Within evGW0@r2SCAN, Ag<sub>2</sub>ZnSnS<sub>3</sub>Se (No. 8) is found to have a computed bandgap energy of 1.16 eV.
Within r2SCAN+D4, CsRbCaH4 (I4mm) is found to have a computed bandgap energy of 3.56 eV.